DFT results

GGA-PBEsol gives TiTa3 (space group R3m) an ω_log (with SOC) of 12.5 meV, an intrinsic London penetration depth including spin-orbit interaction of 70 nm, a ξ_0 (clean limit, with SOC) of 18 nm, a relative spread of the superconducting gap Δ_k across the Fermi surface with spin–orbit coupling (SOC) of 19 % and a λ × mean-squared phonon energy with spin-orbit interaction of 236 meV².